With PBEsol, we obtain for Mg₂CoCu₃ (R3̄m) a bulk modulus B_0 of 116 GPa.

With r2SCAN, we obtain for Hg₄RhNi (I4/mmm) a bulk modulus B_0 of 98 GPa.

With PBEsol, we obtain for zinc cyanamide (R3̄m) a bulk modulus B_0 of 123 GPa.

Calculations on Sr₃Ti₂HfO₉ (P3̄m1) with MACE-MPA-0 (machine-learned potential) yield a bulk modulus B_0 of 167 GPa.

With PET-OMAD-S (machine-learned potential), we obtain for TiVW2N2 (Imm2) a bulk modulus B_0 of 263 GPa.

Calculations on BaAuIn₂Si (I4mm) with PBEsol yield a bulk modulus B_0 of 62 GPa.

With SevenNet-0 (machine-learned potential), we obtain for SrLaAg₂Sn₂ (P3̄m1) a bulk modulus B_0 of 47 GPa.

With PET-OMAD-S (machine-learned potential), we obtain for Ga4AlN5 (I-4) a bulk modulus B_0 of 183 GPa.

With SevenNet-0 (machine-learned potential), we obtain for Nb₂Ti₂CN₂ (Imm2) a bulk modulus B_0 of 237 GPa.

Calculations on WRu3In2 (P4/mmm) with PET-OMat-S (machine-learned potential) yield a bulk modulus B_0 of 184 GPa.

With rev-vdW-DF2, we obtain for Hf₃TeSe₅ (P31m) a bulk modulus B_0 of 33 GPa.

With HSE06, we obtain for LaTaNbIr₂ (I4̄m2) a bulk modulus B_0 of 162 GPa.

With PET-OMat-S (machine-learned potential), we obtain for ordered RbCaP₀.₅As₀.₅ (P4mm) a bulk modulus B_0 of 21 GPa.

With PBEsol, we obtain for CaAl2Sb2 (R-3m) a bulk modulus B_0 of 48 GPa.

Calculations on NiFeSe₂ (P4̄m2) with rVV10 (remark: not the ground state) yield a bulk modulus B_0 of 37 GPa.

With PBEsol, we obtain for Cr2NiPt5 (I4/mmm) a bulk modulus B_0 of 254 GPa.

With PBEsol, we obtain for CaIrCoSi₂ (I4̄m2) a bulk modulus B_0 of 139 GPa.

Calculations on Pd₂AgZn₆ (P6̄2m) with PBEsol yield a bulk modulus B_0 of 124 GPa.

Calculations on TaW₂MoN₄ (Pmm2) with PBEsol yield a bulk modulus B_0 of 384 GPa.

With MACE-MPA-0 (machine-learned potential), we obtain for RbOsF₆ (R3̄m) a bulk modulus B_0 of 7 GPa.

With PET-MAD-S 1.6 (machine-learned potential), we obtain for ordered Rb₀.₅K₀.₅TlBrCl (P2/m) a bulk modulus B_0 of 17 GPa.

Calculations on WAlSe₄ (C2/m) with PBEsol yield a bulk modulus B_0 of 64 GPa.

Calculations on TaTiVN₃ (P6̄) with SevenNet-0 (machine-learned potential) yield a bulk modulus B_0 of 263 GPa.

With PET-OMAD-S (machine-learned potential), we obtain for SnGeSi4 (P3m1) a bulk modulus B_0 of 72 GPa.

With PET-OMAD-S+D3(BJ) (machine-learned potential), we obtain for ordered Ge₀.₁₂₅Si₀.₈₇₅C (P4̄m2) a bulk modulus B_0 of 216 GPa.

Calculations on In₃Al₂NSb₄ (R3m) with PET-OMat-S (machine-learned potential) yield a bulk modulus B_0 of 44 GPa.

Calculations on Zr₂NiSn (P2₁/m) with PBEsol yield a bulk modulus B_0 of 124 GPa.

With PBEsol, we obtain for SrCaPt₂Cd (Imm2) a bulk modulus B_0 of 77 GPa.

Calculations on ordered LiBeP₀.₅Sb₀.₅ (P4mm) with PBEsol yield a bulk modulus B_0 of 53 GPa.

With PBEsol, we obtain for In₂AlPSb₂ (I4̄m2) a bulk modulus B_0 of 53 GPa.

With PET-OMAD-S (machine-learned potential), we obtain for Ta₃MoSi₂ (Cmmm) a bulk modulus B_0 of 207 GPa.

With PET-OMAD-S (machine-learned potential), we obtain for Sr₂CuO₂Br (R3̄m) a bulk modulus B_0 of 53 GPa.